Calculated properties

At the HSE06 on r2SCAN geometries level, an O atom (bonded to 3 In and 1 Zn; 3.18 Å from the defect) at an O vacancy (charge +2; the missing O was bonded to 3 In and 1 Zn; nearest metals In at 2.2 Å, In at 2.6 Å, Zn at 2.7 Å, In at 2.7 Å and In at 3.3 Å) in amorphous phase of In-Ga-Zn-O with 2:1:1 cation stoichiometry (remark: such values missed their lab check; a learned potential made the glass; includes a lasting rearrangement of the glass) shows a ¹⁷O QCC (C_Q) of 2.86 MHz.
At the r2SCAN level, an O atom (bonded to 2 In and 1 Ga; 3.95 Å from the defect) at interstitial H (charge -1; as H on metal; nearest metals Zn at 1.7 Å, In at 1.8 Å, Zn at 2.9 Å, Ga at 3.2 Å and In at 3.4 Å) in a-InGaZnO₄ (cooling rate 270 K/ps) (remark: such values missed their lab check; a learned potential made the glass; usually not the lowest form at this charge; includes a lasting rearrangement of the glass) shows a ¹⁷O QCC (C_Q) of 4.74 MHz and a quadrupolar asymmetry parameter η_Q of 0.68.
At the HSE06 on r2SCAN geometries level, an O atom (neighbours Ga at 1.89 Å (which has 3 O), Zn at 1.98 Å (4 O), Zn at 2.07 Å (4 O), In at 2.27 Å (6 O); 2.43 Å from the defect) at an O vacancy (charge 0; the missing O was bonded to 2 Ga and 1 Zn; nearest metals Ga at 1.4 Å, Ga at 1.4 Å, Zn at 2.1 Å, In at 3.1 Å and Zn at 3.2 Å) in amorphous phase of In-Ga-Zn-O with 1:1:2 cation stoichiometry (remark: such values missed their lab check; a learned potential made the glass) shows a ¹⁷O QCC (C_Q) of -2.63 MHz and a quadrupolar asymmetry parameter η_Q of 0.85.
At the r2SCAN level, an O atom (bonded to 1 In and 2 Ga; 3.93 Å from the defect) at an O vacancy holding one H (charge +1; as H on metal; the missing O was bonded to 1 In and 2 Ga; nearest metals Ga at 1.8 Å, Ga at 2.2 Å, In at 2.5 Å, Ga at 2.8 Å and In at 3.6 Å) in amorphous indium-gallium oxide (1:1 In:Ga) (remark: such values missed their lab check; a learned potential made the glass) shows a ¹⁷O QCC (C_Q) of 6.15 MHz and a quadrupolar asymmetry parameter η_Q of 0.47.
At the r2SCAN level, an O atom (bonded to 4 In; 3.48 Å from the defect) at interstitial H (charge -1; as H on metal; nearest metals In at 1.9 Å, In at 1.9 Å, In at 2.7 Å, In at 2.7 Å and In at 3.4 Å) in amorphous In2O3 (remark: such values missed their lab check; a learned potential made the glass; usually not the lowest form at this charge; includes a lasting rearrangement of the glass) shows a ¹⁷O QCC (C_Q) of -2.69 MHz and a quadrupolar asymmetry parameter η_Q of 0.57.
According to r2SCAN, an O atom (neighbours Zn at 1.91 Å (which has 3 O), Ga at 1.93 Å (4 O), Zn at 1.99 Å (4 O), Zn at 2.17 Å (4 O); 2.67 Å from the defect) at an O vacancy (charge 0; the missing O was bonded to 1 Ga and 3 Zn; nearest metals Zn at 1.5 Å, Ga at 1.5 Å, Zn at 2.0 Å, Zn at 2.3 Å and Zn at 3.4 Å) in amorphous phase of In-Ga-Zn-O with 1:3:6 cation stoichiometry (remark: such values missed their lab check; a learned potential made the glass) has a ¹⁷O QCC (C_Q) of 3.70 MHz and a quadrupolar asymmetry parameter η_Q of 0.39.
At the HSE06 on r2SCAN geometries level, an O atom (bonded to 3 In and 1 Zn; to 3 In without the defect; 2.52 Å from the defect) at an O vacancy (charge +2; the missing O was bonded to 3 In and 1 Zn; nearest metals Zn at 2.1 Å, In at 2.5 Å, In at 2.8 Å, In at 2.9 Å and Zn at 3.2 Å) in amorphous phase of In-Ga-Zn-O with 5:1:3 cation stoichiometry (remark: such values missed their lab check; a learned potential made the glass; includes a lasting rearrangement of the glass) shows a ¹⁷O QCC (C_Q) of 3.59 MHz.
According to LAK on r2SCAN geometries, an O atom (bonded to 1 In, 1 Ga and 1 Zn; 2.76 Å from the defect) at an O vacancy holding two H (charge 0; as two H on metals; the missing O was bonded to 1 In and 2 Ga; nearest metals Ga at 1.8 Å, In at 2.1 Å, Ga at 2.5 Å, Zn at 3.3 Å and Ga at 3.4 Å) in amorphous phase of In-Ga-Zn-O with 2:3:1 cation stoichiometry (remark: such values missed their lab check; a learned potential made the glass) has a ¹⁷O QCC (C_Q) of 5.49 MHz.
At the HSE06 on r2SCAN geometries level, an O atom (neighbours In at 2.11 Å (which has 5 O), In at 2.17 Å (5 O), In at 2.20 Å (5 O); 2.7 Å from the defect) at interstitial H (charge -1; as H on metal; nearest metals Zn at 1.7 Å, In at 2.0 Å, In at 2.8 Å, In at 3.0 Å and Zn at 3.1 Å) in amorphous phase of In-Ga-Zn-O with 5:1:6 cation stoichiometry (remark: such values missed their lab check; a learned potential made the glass; usually not the lowest form at this charge) shows a ¹⁷O QCC (C_Q) of 3.45 MHz and a quadrupolar asymmetry parameter η_Q of 0.66.
At the r2SCAN level, an O atom (bonded to 3 In; 3.13 Å from the defect) at an O vacancy holding two H (charge 0; as two H on metals; the missing O was bonded to 2 In, 1 Ga and 1 Zn; nearest metals In at 2.1 Å, In at 2.1 Å, Ga at 2.3 Å, Zn at 2.8 Å and Ga at 3.3 Å) in amorphous phase of In-Ga-Zn-O with 3:1:2 cation stoichiometry (remark: such values missed their lab check; a learned potential made the glass; includes a lasting rearrangement of the glass) shows a ¹⁷O QCC (C_Q) of 3.98 MHz and a quadrupolar asymmetry parameter η_Q of 0.56.
According to r2SCAN, an O atom (bonded to 3 In and 1 Zn; 3.18 Å from the defect) at an O vacancy (charge 0; the missing O was bonded to 1 In, 1 Ga and 2 Zn; nearest metals Ga at 1.7 Å, Zn at 1.9 Å, Zn at 2.0 Å, In at 2.9 Å and Ga at 3.2 Å) in amorphous phase of In-Ga-Zn-O with 4:2:3 cation stoichiometry (remark: such values missed their lab check; a learned potential made the glass) has a ¹⁷O QCC (C_Q) of 3.19 MHz and a quadrupolar asymmetry parameter η_Q of 0.40.
At the r2SCAN level, an O atom (bonded to 4 Zn; 3.08 Å from the defect) at interstitial H (charge -1; as H on metal; nearest metals Zn at 1.6 Å, Zn at 2.7 Å, Zn at 2.8 Å, Zn at 3.0 Å and Zn at 3.2 Å) in amorphous Ga-Zn oxide (Ga:Zn = 1:5) (remark: such values missed their lab check; a learned potential made the glass; usually not the lowest form at this charge; includes a lasting rearrangement of the glass) shows a ¹⁷O QCC (C_Q) of -1.72 MHz and a quadrupolar asymmetry parameter η_Q of 0.85.
At the r2SCAN with semicore states level, an O atom (bonded to 1 In and 2 Ga at 1.86 to 2.24 Å) in amorphous In-Ga-Zn oxide (In:Ga:Zn = 2:2:1) (defect-free, quenched sample 2) (remark: such values missed their lab check; a learned potential made the glass) shows a ¹⁷O QCC (C_Q) of -3.22 MHz.
At the LAK on r2SCAN geometries level, an O atom (bonded to 4 Zn; 3.48 Å from the defect) at an O vacancy holding one H (charge +1; as H on metal; the missing O was bonded to 4 Zn; nearest metals Zn at 1.9 Å, Zn at 2.0 Å, Zn at 2.0 Å, Zn at 2.8 Å and Zn at 3.1 Å) in amorphous indium-zinc oxide (1:5 In:Zn) (remark: such values missed their lab check; a learned potential made the glass) shows a ¹⁷O QCC (C_Q) of 1.26 MHz.
At the LAK on r2SCAN geometries level, an O atom (bonded to 2 Ga and 1 Zn; 3.11 Å from the defect) at an O vacancy (charge 0; the missing O was bonded to 3 Ga; nearest metals Ga at 1.6 Å, Ga at 1.6 Å, Ga at 2.4 Å, Ga at 3.2 Å and Zn at 3.4 Å) in amorphous phase of In-Ga-Zn-O with 1:2:1 cation stoichiometry (remark: such values missed their lab check; a learned potential made the glass) shows a ¹⁷O QCC (C_Q) of 5.14 MHz.
At the r2SCAN level, an O atom (bonded to 3 In and 1 Zn at 1.99 to 2.33 Å) in amorphous indium-zinc oxide (2:1 In:Zn) (defect-free, quenched sample 1) (remark: such values missed their lab check; a learned potential made the glass) shows a ¹⁷O QCC (C_Q) of -3.59 MHz and a quadrupolar asymmetry parameter η_Q of 0.21.